Simulation summary

With GGA-PBEsol, we obtain for monoclinic SnGe3Si3C (Pm) a Ge4Si3C–Sn4Si3C mixing energy (R3m endmembers as reference) of -19.67 meV per atom.
With SG4, we obtain for Sn7GeSi6C2 (Pm) (remark: doubtful: it includes the strain energy of another functional's geometry) a Ge4Si3C–Sn4Si3C mixing energy (R3m endmembers as reference) of -1.752 meV per atom.
Calculations on Sn2Ge2Si3C (Pm) with WC (remark: doubtful: it includes the strain energy of another functional's geometry) yield a Ge4Si3C–Sn4Si3C mixing energy (R3m endmembers as reference) of 22.28 meV per atom.